First-principles data

Compound; Symmetry; Functional; Enthalpy of formation [eV/atom]; measured
Ti2Ni3Si; P63/mmc; DFT (r2SCAN); -0.64; -
SrNiN; Pnma, #62; DFT (r2SCAN); -0.65; -
Rb3BS3; P21/c, #14; DFT (r2SCAN); -1.22; -
LaScSi; I4/mmm, #139; DFT (r2SCAN); -0.70; -
HfVO4; C2/m, #12; r2SCAN+U; -3.13; -
MoCoP; Pnma; DFT (r2SCAN); -0.56; -
Sn2Se3; P-3m1, #164; DFT (r2SCAN); -0.41; -
CaBe2Ge2-type SrPd2Sb2; -; DFT (r2SCAN); -0.83; -
hexagonal ErInO3; -; hybrid DFT (HSE06); -2.70; -
SrZn2; Imma, #74; DFT (r2SCAN); -0.25; -
α-PbO2-type MgF2; -; DFT (r2SCAN); -3.83; MgF2 (P42/mnm): formation enthalpy = -1124 kJ/mol (298 K, fluorine bomb calorimetry)
FeRh5Al6; Immm, #71; DFT (r2SCAN); -1.01; -
Nb3Cr3N; Fd-3m; DFT (r2SCAN); -0.34; -
AgZn3; P-6m2; DFT (r2SCAN); -0.02; AgZn3 (P63/mmc): formation enthalpy = -21.8 kJ/mol (298 K)
RbCO2F; P21/m; DFT (r2SCAN); -1.95; -
ZnV3O8; Iba2, #45; r2SCAN+U; -2.27; -